DFT results

Within HSE12, a sheet of CdI2 is found to have an EA of 3.45 eV.
Within DFT (r2SCAN), the AuCs₅As₂(112̄0) surface [R3̄m] (12.3 Å film) is found to have an EA of 1.33 eV.
Within DFT (LDA), a sheet of RhTeBr [P21/m] (4 layers) is found to have an EA of 5.57 eV.
A (010)-oriented film of strontium metatantalate (about 8 Å thick (on the ordered crystal's own axes), with V for the outermost Ta) was studied in DFT (PBEsol), where its EA equals 3.94 eV.